{"formula": "L10 NiPd", "sg": "P4/mmm", "xc": "DFT-PBE", "polycrystalline longitudinal elastic wave velocity vl [km s⁻¹]": 5.090, "polycrystalline transverse sound velocity [km s⁻¹]": 2.579, "Debye temperature ΘD from the average sound velocity [K]": 363.9}
{"formula": "Al4CuPt", "sg": "Cmme", "case": "(110) surface, 8.9 Å film", "xc": "r2SCAN+rVV10", "density of states within about 0.2 eV of the Fermi energy [states/eV per atom]": 0.376}
{"formula": "ZnSnSeTe", "sg": "R3m", "case": "gallium dopant on a tin site, 1 in 7", "xc": "DFT-PBE", "density of states within about 0.4 eV of the Fermi energy [states/eV per atom]": 0.249}
{"formula": "B2 RbI", "case": "(110) surface, 12.3 Å film", "xc": "DFT-PBEsol", "mean NN distance [Å]": 3.728, "z_max − z_min of the slab's atomic positions [Å]": 9.281, "shortest interatomic distance [Å]": 3.700}